With DFT-r2SCAN, we obtain for ZrCo2Sb (P6_3/mmc) a volume of 15.5 Å³ per atom. With DFT-HSE06, we obtain for Hg3Zn3S4Se2 (P3m1) (-0.75% uniaxial strain along [11-20]) a mean transverse strain of 0.235 %. Calculations on Pt4AgPdSi2 (Cm) with PET-OMAD-S (machine-learned potential) yield a shear modulus (Hill average) of 46.94 GPa, a Young's modulus (Hill average) of 129.7 GPa, a Poisson's ratio (Hill average) of 0.381, a longitudinal speed of sound in a polycrystal of 4.068 km/s, a transverse speed of sound in a polycrystal of 1.782 km/s and an elastic Debye temperature of 244.2 K. With DFT-PBEsol, we obtain for AgF2H (R-3m) a lattice constant a of 3.692 Å, a lattice constant c of 14.04 Å, a density of 4.412 g/cm³, a mean distance to the nearest neighbour of 1.470 Å, a shortest distance from F to its first shell of neighbours of 1.145 Å and a longest distance from F to its first shell of neighbours of 1.145 Å.